Ta2WSe4Te2 [P3m1, #156] by r2SCAN+rVV10 (remark: doubtful: the cell's symmetry or starting geometry may have kept it from a lower structure) => N(E) within ~0.4 eV of E_F 0.542 states/eV per atom
CsCl-type CoSi [Pm-3m], Ti substituting for Co, 25% Ti by r2SCAN => N(E) within ~0.4 eV of E_F 0.527 states/eV per atom, spin polarization near E_F -27.81 %, total magnetic moment per cell 1.697 μB, largest local spin magnetic moment μ_spin 0.709 μB